{"compound": "rutile TiO2", "space_group": "P42/mnm, #136", "system": "Fe_{Ti}, charge +1, spin 3/2, about C2v symmetry, nucleus: Ti with 6 O at 1.92 to 2.02 Å, 2.94 Å from the atom with the most spin, mean of 2 alike", "method": "r2SCAN on HSE06 geometries", "remark": "not checked against measurements; this charge is never the stable one; the ground state is unsure", "nuclear quadrupole coupling constant C_Q of ⁴⁷Ti [MHz]": -19.3}
{"compound": "tetragonal SrTiO3", "space_group": "I4/mcm, #140", "system": "Cu_{Ti}, charge -2, spin 1/2, about C1 symmetry, nucleus: Ti with 6 O at 1.86 to 2.06 Å, 3.84 Å from the atom with the most spin, mean of 2 alike", "method": "HSE06", "remark": "not checked against measurements; some of the distortion may be the host's own", "nuclear quadrupole coupling constant C_Q of ⁴⁷Ti [MHz]": 7.77, "asymmetry parameter of the electric-field-gradient (EFG) tensor": 0.86}